Calculated properties

Within r²SCAN+rVV10, RhS2O6F2 (P-1) is found to have a 4d orbital population per Rh atom (occupied states) of 7.5, a centre of gravity of the occupied Rh 4d states with respect to the top of the valence band of -1.17 eV, a 3p orbital population per S atom (occupied states) of 1.2, a centre of gravity of the occupied S 3p states with respect to the top of the valence band of -8.38 eV, a 2p orbital population per O atom (occupied states) of 4.7 and a centre of gravity of the occupied O 2p states with respect to the top of the valence band of -5.12 eV.
Pd8Au3 (C2/m) was studied in r²SCAN, where its 4d orbital population per Pd atom (occupied states) equals 9.3, its E_F-referenced center of mass of the occupied Pd 4d partial DOS equals -2.23 eV, its 5d orbital population per Au atom (occupied states) equals 9.7 and its E_F-referenced center of mass of the occupied Au 5d partial DOS equals -3.94 eV.
Within r²SCAN, Mg4PdPtSi2 (P-6m2) is found to have a 4d orbital population per Pd atom (occupied states) of 9.4, an E_F-referenced center of mass of the occupied Pd 4d partial DOS of -4.60 eV, a 5d orbital population per Pt atom (occupied states) of 9.2, an E_F-referenced center of mass of the occupied Pt 5d partial DOS of -4.85 eV, a 3p orbital population per Si atom (occupied states) of 3.7 and an E_F-referenced center of mass of the occupied Si 3p partial DOS of -3.87 eV.
Within r²SCAN+rVV10, RbAuCl2 (R-3m) is found to have a 4p orbital population per Rb atom (occupied states) of 6.0, a centre of gravity of the occupied Rb 4p states with respect to the top of the valence band of -9.14 eV, a 5d orbital population per Au atom (occupied states) of 9.6, a centre of gravity of the occupied Au 5d states with respect to the top of the valence band of -1.33 eV, a 3p orbital population per Cl atom (occupied states) of 5.6 and a centre of gravity of the occupied Cl 3p states with respect to the top of the valence band of -2.12 eV.
Within r²SCAN+rVV10, Ba3CaPt2 (C2/m) is found to have a 5p orbital population per Ba atom (occupied states) of 6.0, an E_F-referenced center of mass of the occupied Ba 5p partial DOS of -14.05 eV, a 5d orbital population per Pt atom (occupied states) of 9.5 and an E_F-referenced center of mass of the occupied Pt 5d partial DOS of -2.97 eV.
CsCl-type TaMo was studied in r²SCAN, where its 5d orbital population per Ta atom (occupied states) equals 3.9, its E_F-referenced center of mass of the occupied Ta 5d partial DOS equals -2.03 eV, its 4d orbital population per Mo atom (occupied states) equals 5.3 and its E_F-referenced center of mass of the occupied Mo 4d partial DOS equals -1.96 eV.
LaYGaSi (Amm2) was studied in r²SCAN, where its 4s orbital population per Ga atom (occupied states) equals 1.1, its E_F-referenced center of mass of the occupied Ga 4s partial DOS equals -6.28 eV, its 4p orbital population per Ga atom (occupied states) equals 2.2, its E_F-referenced center of mass of the occupied Ga 4p partial DOS equals -2.25 eV, its 3p orbital population per Si atom (occupied states) equals 3.0 and its E_F-referenced center of mass of the occupied Si 3p partial DOS equals -2.43 eV.
Within r²SCAN+rVV10, Cs2Hg2NpSe5 (P2/c) is found to have a 5p orbital population per Cs atom (occupied states) of 6.0, a centre of gravity of the occupied Cs 5p states with respect to the top of the valence band of -8.13 eV, a 5d orbital population per Hg atom (occupied states) of 9.9, a centre of gravity of the occupied Hg 5d states with respect to the top of the valence band of -6.47 eV, a 6d orbital population per Np atom (occupied states) of 2.3 and a 5f orbital population per Np atom (occupied states) of 4.0.
Cr9Ru4 (R-3m) was studied in r²SCAN, where its 3d orbital population per Cr atom (occupied states) equals 5.1, its E_F-referenced center of mass of the occupied Cr 3d partial DOS equals -2.19 eV, its 4d orbital population per Ru atom (occupied states) equals 7.2 and its E_F-referenced center of mass of the occupied Ru 4d partial DOS equals -2.92 eV.
Within r²SCAN+rVV10, AuAsTe (Pca2_1) is found to have a 5d orbital population per Au atom (occupied states) of 9.5, a centre of gravity of the occupied Au 5d states with respect to the top of the valence band of -4.72 eV, a 4s orbital population per As atom (occupied states) of 1.8, a centre of gravity of the occupied As 4s states with respect to the top of the valence band of -10.62 eV, a 4p orbital population per As atom (occupied states) of 3.4 and a centre of gravity of the occupied As 4p states with respect to the top of the valence band of -3.12 eV.
Ca5Pd2 (C2/c) was studied in r²SCAN, where its 4d orbital population per Pd atom (occupied states) equals 9.7 and its E_F-referenced center of mass of the occupied Pd 4d partial DOS equals -3.03 eV.
ErPd3S4 (Pm-3n) was studied in r²SCAN, where its 5d orbital population per Er atom (occupied states) equals 1.8, its 4d orbital population per Pd atom (occupied states) equals 9.0, its E_F-referenced center of mass of the occupied Pd 4d partial DOS equals -3.41 eV, its 3p orbital population per S atom (occupied states) equals 4.5 and its E_F-referenced center of mass of the occupied S 3p partial DOS equals -4.57 eV.
Within r²SCAN, HfTi2NiPd3As4 (Pm) is found to have a 4d orbital population per Pd atom (occupied states) of 9.1, an E_F-referenced center of mass of the occupied Pd 4d partial DOS of -3.89 eV, a 4s orbital population per As atom (occupied states) of 1.6, an E_F-referenced center of mass of the occupied As 4s partial DOS of -12.18 eV, a 4p orbital population per As atom (occupied states) of 3.8 and an E_F-referenced center of mass of the occupied As 4p partial DOS of -4.30 eV.
Within r²SCAN, Sc2ZrRu3 (P-3m1) is found to have a 3d orbital population per Sc atom (occupied states) of 1.8, an E_F-referenced center of mass of the occupied Sc 3d partial DOS of -1.85 eV, a 4d orbital population per Zr atom (occupied states) of 2.9, an E_F-referenced center of mass of the occupied Zr 4d partial DOS of -2.30 eV, a 4d orbital population per Ru atom (occupied states) of 7.5 and an E_F-referenced center of mass of the occupied Ru 4d partial DOS of -1.85 eV.
Within r²SCAN, Sc2ZrZnN (P4/mmm) is found to have a 2p orbital population per N atom (occupied states) of 4.2 and an E_F-referenced center of mass of the occupied N 2p partial DOS of -4.69 eV.
Cu2P8Se3Br2 (Pbcm) was studied in r²SCAN+rVV10, where its 3d orbital population per Cu atom (occupied states) equals 9.7, its centre of gravity of the occupied Cu 3d states with respect to the top of the valence band equals -1.79 eV, its 3p orbital population per P atom (occupied states) equals 3.3, its 4p orbital population per Se atom (occupied states) equals 4.2, its 4p orbital population per Br atom (occupied states) equals 5.6 and its centre of gravity of the occupied Br 4p states with respect to the top of the valence band equals -2.35 eV.
C6H14Cl3N2NaO8 (P-1) was studied in r²SCAN+rVV10, where its 2p orbital population per C atom (occupied states) equals 2.3, its centre of gravity of the occupied C 2p states with respect to the top of the valence band equals -5.94 eV, its 2p orbital population per O atom (occupied states) equals 5.0, its centre of gravity of the occupied O 2p states with respect to the top of the valence band equals -4.18 eV, its 2p orbital population per N atom (occupied states) equals 3.8 and its centre of gravity of the occupied N 2p states with respect to the top of the valence band equals -5.01 eV.
Sr2GeO4 (Pnma) was studied in r²SCAN, where its 4s orbital population per Ge atom (occupied states) equals 0.5, its centre of gravity of the occupied Ge 4s states with respect to the top of the valence band equals -5.86 eV, its 4p orbital population per Ge atom (occupied states) equals 1.0, its centre of gravity of the occupied Ge 4p states with respect to the top of the valence band equals -3.11 eV, its 2p orbital population per O atom (occupied states) equals 5.2 and its centre of gravity of the occupied O 2p states with respect to the top of the valence band equals -1.43 eV.
Within r²SCAN, Zr2V3Co (R-3m) is found to have a 4d orbital population per Zr atom (occupied states) of 3.2, an E_F-referenced center of mass of the occupied Zr 4d partial DOS of -1.59 eV, a 3d orbital population per V atom (occupied states) of 3.9, an E_F-referenced center of mass of the occupied V 3d partial DOS of -1.37 eV, a 3d orbital population per Co atom (occupied states) of 7.8 and an E_F-referenced center of mass of the occupied Co 3d partial DOS of -2.07 eV.
PdPtCuGe (F-43m) was studied in r²SCAN, where its 4d orbital population per Pd atom (occupied states) equals 9.4, its E_F-referenced center of mass of the occupied Pd 4d partial DOS equals -3.50 eV, its 5d orbital population per Pt atom (occupied states) equals 9.1, its E_F-referenced center of mass of the occupied Pt 5d partial DOS equals -3.85 eV, its 3d orbital population per Cu atom (occupied states) equals 9.8 and its E_F-referenced center of mass of the occupied Cu 3d partial DOS equals -2.77 eV.
Sr2InZrO6 (P2_1/c) was studied in r²SCAN, where its 5s orbital population per In atom (occupied states) equals 0.5, its E_F-referenced center of mass of the occupied In 5s partial DOS equals -4.72 eV, its 5p orbital population per In atom (occupied states) equals 0.7, its E_F-referenced center of mass of the occupied In 5p partial DOS equals -2.84 eV, its 4d orbital population per Zr atom (occupied states) equals 1.9 and its E_F-referenced center of mass of the occupied Zr 4d partial DOS equals -2.51 eV.
Fe3GaC (R-3m) was studied in r²SCAN, where its 2p orbital population per C atom (occupied states) equals 3.6 and its E_F-referenced center of mass of the occupied C 2p partial DOS equals -5.59 eV.
Lu2Cu2O2SeS (P4mm) was studied in r²SCAN, where its 2p orbital population per O atom (occupied states) equals 4.9, its centre of gravity of the occupied O 2p states with respect to the top of the valence band equals -4.27 eV, its 4p orbital population per Se atom (occupied states) equals 4.9, its centre of gravity of the occupied Se 4p states with respect to the top of the valence band equals -3.39 eV, its 3p orbital population per S atom (occupied states) equals 4.9 and its centre of gravity of the occupied S 3p states with respect to the top of the valence band equals -4.20 eV.
Co3Ir (Imm2) was studied in r²SCAN, where its 3d orbital population per Co atom (occupied states) equals 7.7, its E_F-referenced center of mass of the occupied Co 3d partial DOS equals -2.67 eV, its 5d orbital population per Ir atom (occupied states) equals 8.0 and its E_F-referenced center of mass of the occupied Ir 5d partial DOS equals -3.71 eV.